Calculated properties

Q: What does PBEsol give for ordered Cd$_{0.75}$Hg$_{0.25}$S (No. 6)?
A: The E$_{f}$ is -0.51 eV atom⁻¹.